Computed values

MgO (Fm-3m), neutral F interstitial, 32-atom cell, O-rich by SevenNet-0 (machine-learned potential) → formation energy 0.92 eV
lead tin zinc selenide (PbSnZnSe₃) (P3m1, #156), neutral Zn monovacancy, 24-atom cell, from the pure elements by rev-vdW-DF2 → formation energy 0.90 eV
GeSi₄C (P3m1, #156), neutral C monovacancy, 24-atom cell, from the pure elements by r2SCAN → formation energy -0.72 eV
B₂NAs (P4̄m2, #115), neutral B monovacancy, 32-atom cell, from the pure elements by PET-OMat-S (machine-learned potential) → formation energy -1.63 eV
zinc silicon nitride (R3m, #160), neutral Zn on the Si site, 28-atom cell, from the pure elements by SevenNet-l3i5 (machine-learned potential) → formation energy 2.23 eV
Ca₃PI₃ (I4₁32, #214), neutral P monovacancy, 28-atom cell, from the pure elements by rVV10 (remark: doubtful: it includes the strain energy of another functional's geometry) → formation energy 4.46 eV
tantalum niobium carbide (TaNbC) (P3m1, #156), neutral Ta monovacancy, 27-atom cell, from the pure elements by PET-MAD-S 1.6 (machine-learned potential) → formation energy 4.75 eV
magnesium zinc oxide (MgZn₄O₅) (R3m, #160), neutral O monovacancy (site 2 of 5), 30-atom cell, from the pure elements by PBE → formation energy 5.25 eV